Simulation summary

Task: estimate the LDA result for Si-site Sb (SbSi) (site 1 of 4) in SiO2 (P1) (1 of 16 replaced).
Answer: total spin moment ms of the cell 1 Bohr magnetons and largest atomic spin magnetic moment 0.347 Bohr magnetons

Task: estimate the r2SCAN result for Mo-site Nb (NbMo) in MoInF6 (R-3) (1 of 4 replaced) (remark: doubtful: two programs disagree under PBEsol).
Answer: total spin moment ms of the cell 11 Bohr magnetons

Task: estimate the r2SCAN result for a Cu-for-B substitution in Mg3BN3 (P4/mmm, #123) (substituted fraction x = 1/8) (remark: doubtful).
Answer: total spin moment ms of the cell 2 Bohr magnetons and largest atomic spin magnetic moment 0.219 Bohr magnetons

Q: What does r2SCAN give for Cu-site Al (AlCu) in spinel GeCu2O4 (1 of 8 replaced) (remark: doubtful: the moment doesn't fit the electron count, so bands are partly filled on this k-mesh)?
A: The total spin moment ms of the cell is 0.578 Bohr magnetons and the largest atomic spin magnetic moment is 0.692 Bohr magnetons.

Q: What does HISS give for a neutral Ga-on-Mn antisite in Mn3GaVSe8 (R3m) (26-atom cell)?
A: The total spin moment ms of the cell is 22 Bohr magnetons and the largest atomic spin magnetic moment is 4.211 Bohr magnetons.

Q: What does OFR2 give for the neutral O vacancy (Vac_O) (site 1 of 6) in Ta2NbVO10 (Amm2) (28 atoms/cell)?
A: The total spin moment ms of the cell is 2 Bohr magnetons and the largest atomic spin magnetic moment is 0.866 Bohr magnetons.

Q: What does PBEsol give for Zr substituting for Lu (site 2 of 3) in Lu2Te3 (R-3) (1 in 12) (remark: doubtful)?
A: The total spin moment ms of the cell is 0.111 Bohr magnetons and the largest atomic spin magnetic moment is 0.048 Bohr magnetons.

Q: What does BLYP+U give for Hf substituting for V (site 1 of 2) in SrNb2V2O11 (Cm) (1 in 4)?
A: The total spin moment ms of the cell is 1.001 Bohr magnetons and the largest atomic spin magnetic moment is 0.604 Bohr magnetons.

Task: estimate the DD-RSH-CAM result for the neutral P vacancy (VP) (next to 1 B) in Ga3Al2B3P8 (P222) (32 atoms/cell) (remark: doubtful).
Answer: total spin moment ms of the cell 0.500 Bohr magnetons and largest atomic spin magnetic moment 0.057 Bohr magnetons

Task: estimate the r2SCAN+rVV10 result for Mg-site Cu (CuMg) (site 3 of 4) in Mg7NiO8 (P4/mmm) (1 of 28 replaced) (remark: doubtful).
Answer: total spin moment ms of the cell 7 Bohr magnetons and largest atomic spin magnetic moment 1.682 Bohr magnetons

Q: What does optB86b-vdW+U give for a neutral interstitial F atom (F_i) in MnPbTeO6 (P312) (27 atoms/cell) (remark: not the ground state; doubtful: the moment doesn't fit the electron count, so bands are partly filled on this k-mesh)?
A: The total spin moment ms of the cell is 8.44 Bohr magnetons and the largest atomic spin magnetic moment is 3.077 Bohr magnetons.

Task: estimate the WC result for the neutral Sb vacancy (VSb) (site 1 of 2) in ordered InAs0.5Sb0.5 (P1) (32 atoms/cell) (remark: doubtful).
Answer: total spin moment ms of the cell 0.495 Bohr magnetons and largest atomic spin magnetic moment 0.133 Bohr magnetons

Task: estimate the HSE06 result for In-site Ge (GeIn) (next to 4 As) in ordered InP0.5As0.5 (Pmn21) (1 of 16 replaced) (remark: doubtful).
Answer: total spin moment ms of the cell 0.000 Bohr magnetons and largest atomic spin magnetic moment 0.000 Bohr magnetons

Q: What does LDA give for Sn-site Mn (MnSn) in chalcopyrite ZnSnSb2 (Mn doping level: 10%) (remark: doubtful: the moment doesn't fit the electron count, so bands are partly filled on this k-mesh)?
A: The total spin moment ms of the cell is 3.886 Bohr magnetons and the largest atomic spin magnetic moment is 4.110 Bohr magnetons.

Task: estimate the r2SCAN result for H substituting for O in BaMnCO3F2 (P63/m) (1 in 18).
Answer: total spin moment ms of the cell 31 Bohr magnetons and largest atomic spin magnetic moment 4.324 Bohr magnetons

Task: estimate the r2SCAN result for the neutral P vacancy (VP) (next to 2 Al and 2 In) in In2Al3P2As3 (Cm) (30 atoms/cell) (remark: doubtful).
Answer: total spin moment ms of the cell 0.000 Bohr magnetons and largest atomic spin magnetic moment 0.000 Bohr magnetons

Q: What does TM give for Sn substituting for Bi in Ba2SrNBi (P2/m) (1 in 6) (remark: doubtful)?
A: The total spin moment ms of the cell is 0.343 Bohr magnetons and the largest atomic spin magnetic moment is 0.052 Bohr magnetons.

Task: estimate the r2SCAN result for S-site Bi (BiS) in LiSbS (P21/m) (1 of 8 replaced).
Answer: total spin moment ms of the cell 0.997 Bohr magnetons and largest atomic spin magnetic moment 0.320 Bohr magnetons

Q: What does r2SCANh give for a neutral Al-on-Sb antisite defect (AlSb) (site 7 of 7) in Ga7AlAsSb7 (R3m) (48 atoms/cell) (remark: doubtful)?
A: The total spin moment ms of the cell is 0.500 Bohr magnetons and the largest atomic spin magnetic moment is 0.027 Bohr magnetons.

Task: estimate the r2SCAN+D3(BJ)-ATM result for Mg-site Ta (TaMg) in CaTi2O4-type MgAl2O4 (1 of 10 replaced).
Answer: total spin moment ms of the cell 1 Bohr magnetons and largest atomic spin magnetic moment 0.539 Bohr magnetons

Task: estimate the PBEsol result for Fe-site Cd (CdFe) in LiFeSn2O6 (C2/c) (1 of 4 replaced) (remark: not the ground state; doubtful: the cell isn't fully relaxed).
Answer: total spin moment ms of the cell 14 Bohr magnetons and largest atomic spin magnetic moment 3.741 Bohr magnetons

Task: estimate the PBEsol result for O-site H (HO) (4-fold site) in A-type La2O3 (1 of 27 replaced) (remark: doubtful).
Answer: total spin moment ms of the cell 0.218 Bohr magnetons and largest atomic spin magnetic moment 0.006 Bohr magnetons

Task: estimate the LDA result for the neutral Na vacancy (VNa) (site 2 of 2) in KNa2BiBr6 (R3) (30 atoms/cell).
Answer: total spin moment ms of the cell 1 Bohr magnetons and largest atomic spin magnetic moment 0.071 Bohr magnetons

Q: What does PBEsol give for Mo-site Au (AuMo) in layered hexagonal MgMoN2 (1 of 8 replaced) (remark: doubtful)?
A: The total spin moment ms of the cell is 0.235 Bohr magnetons and the largest atomic spin magnetic moment is 0.039 Bohr magnetons.